First-principles data

| crystal | space group | method | remark | K0 [GPa] | measured |
|---|---|---|---|---|---|
| Ni2CuIn3 | No. 164 | PET-OMat-S (machine-learned potential) | - | 102 | - |
| HfTa2S5Se | No. 156 | rVV10 | - | 44 | - |
| ScRu2RhB2 | No. 65 | DFT (PBEsol) | - | 247 | - |
| Pb2Ti3O8 | C2/m | SevenNet-l3i5 (machine-learned potential) | - | 78 | - |
| Pb3Si2 | No. 166 | DFT (PBEsol) | - | 41 | - |
| B3N2P | No. 44 | DFT (PBEsol) | - | 271 | - |
| zircon-type bismuth vanadium tetraoxide | - | DFT (PBEsol) | - | 122 | BiVO4 (C2/c): bulk modulus = 150 GPa |
| BaAu2SnS4 | I222 | DFT (PBEsol) | - | 32 | - |
| Ti2Ni5Pd | No. 21 | PET-OMat-S (machine-learned potential) | - | 190 | - |
| Zn2Hf2BiSb | No. 74 | PET-OMAD-S (machine-learned potential) | - | 79 | - |
| HgSc2Se2Te2 | No. 5 | DFT (PBEsol) | - | 21 | - |
| Mg3ZnZr4Rh4 | I4mm | DFT (PBEsol) | - | 105 | - |
| Lu2Rh3Ge | No. 166 | MACE-MPA-0 (machine-learned potential) | - | 147 | - |
| AuCu3In2 | No. 38 | DFT (PBEsol) | - | 119 | - |
| NbPt4 | No. 87 | HISS | - | 283 | - |
| YHfZr2 | P4/mmm | DFT (PBEsol) | - | 81 | - |
| YScZnNi | No. 216 | SevenNet-l3i5 (machine-learned potential) | - | 77 | - |
| Ga4NP2Sb | No. 25 | HSE06 hybrid DFT | - | 89 | - |
| YScCdAg | P4mm | PET-MAD-S 1.6 (machine-learned potential) | - | 67 | - |
| InAl3NSb3 | No. 160 | HSE06 hybrid DFT | doubtful: the cell is unstable against strain in DFT | 66 | - |
| Pt2SeS | Fmmm | DFT (PBEsol) | - | 132 | - |
| CaS2 (calcium disulphide) | No. 15 | MACE-MPA-0 (machine-learned potential) | - | 47 | - |
| Mg2Hg2S3Se | No. 156 | PET-OMat-S (machine-learned potential) | - | 49 | - |
| CaNiBN | P4/nmm | PET-OMAD-S (machine-learned potential) | - | 137 | - |
| Hg2Zn5S4Se3 | R3m | PET-OMAD-S (machine-learned potential) | - | 63 | - |
| La2SbSe | No. 123 | DFT-LDA | - | 71 | - |
| Hf2TaSe4Te2 | No. 12 | r²SCAN+D3(BJ) | - | 30 | - |
| MgCd4S2Te3 | R3m | MACE-MPA-0 (machine-learned potential) | - | 39 | - |
| Ba2SrPbSe4 | No. 10 | DFT (PBEsol) | - | 44 | - |
| InGa2PBi2 | No. 119 | PET-OMat-S (machine-learned potential) | - | 39 | - |
| SnPb2O6 | C2/m | SevenNet-l3i5 (machine-learned potential) | - | 83 | - |
| Cd2HgSeTe2 | No. 44 | Stillinger-Weber (force field) | - | 46 | - |